Computed values

Task: estimate the r2SCAN+rVV10 result for C$_{12}$H$_{12}$CdO$_{6}$ (#20).
Answer: m$_{h}$* along a 1.3 m0 and c-axis hole effective mass 9.0 m0

Q: What does r2SCAN+rVV10 give for Fe$_{2}$K$_{3}$Se$_{4}$ (#62)?
A: The K/G is 1.83, the longitudinal speed of sound is 3.41 km/s, the transverse elastic wave velocity v$_{t}$ is 1.92 km/s, the average acoustic velocity is 2.13 km/s, the characteristic Debye temperature Θ is 211 K and the minimum phonon thermal conductivity is 0.44 W/m·K.

Q: What does r2SCAN meta-GGA give for Al$_{8}$Fe$_{4}$Gd (#139)?
A: The number of electrons in occupied 3p states per Al atom is 2.3 and the occupied Al 3p band center relative to the Fermi level is -3.78 eV.

Task: estimate the r2SCAN meta-GGA result for Hf2Zr3Rh (Cmmm).
Answer: enthalpy of formation -0.26 eV atom⁻¹

Task: estimate the r2SCAN meta-GGA result for Ga$_{2}$Ti$_{6}$C (#123).
Answer: elastic shear modulus 81.0 GPa, modulus of elasticity 203 GPa, Poisson coefficient 0.25, crystal density 5.34 g cm⁻³, bulk modulus (K) 136 GPa and universal anisotropy index A^U 0.17

Task: estimate the r2SCAN meta-GGA result for CoFe$_{4}$Ge$_{2}$ (#166).
Answer: closest Fe–Fe contact distance 2.42 Å, nearest-neighbour bond length d(Fe–Co) 2.44 Å and nearest-neighbour bond length d(Fe–Ge) 2.46 Å

Q: What does r2SCAN shifted to the HSE06 gap give for LiHSeO$_{3}$ (#19)?
A: The refractive index along the a axis at 589 nm is 1.64, the refractive index along the b axis at 589 nm is 1.74 and the n$_{c}$(589 nm) is 1.77.

Q: What does r2SCAN meta-GGA give for Cu2 Si2 Sm1 (I4/mmm)?
A: The (ρλ)_max (worst transport axis) is 16.5 ×10⁻¹⁶ Ω m².

Q: What does r2SCAN+rVV10 give for C$_{30}$H$_{22}$Cl$_{2}$CuN$_{2}$O$_{12}$ (#2)?
A: The V$_{zz}$(N) is -6.49 ×10²¹ V/m², the N quadrupolar asymmetry parameter η$_{Q}$ is 0.61, the abs(C$_{Q}$) for N is 3.21 MHz, the highest-frequency N NQR line is 2.90 MHz, the V$_{zz}$(Cu) is -10.8 ×10²¹ V/m² and the Cu quadrupolar asymmetry parameter η$_{Q}$ is 0.49.

Q: What does r2SCAN meta-GGA give for Zn$_{11}$RhY (#12)?
A: The real relative permittivity (n² − k²) at 633 nm is -9.3 and the imaginary part of the dielectric function at 633 nm is 18.

Task: estimate the r2SCAN+U result for NiMgP$_{2}$O$_{7}$ (#5).
Answer: average QTAIM charge of Mg 1.79 e, average QTAIM charge of Ni 1.44 e, average QTAIM charge of P 3.91 e and average QTAIM charge of O -1.58 e

Q: What does r2SCAN+U give for SnMnSbO$_{6}$ (#15)?
A: The total magnetic moment per atom is 0.44 μ_B/atom.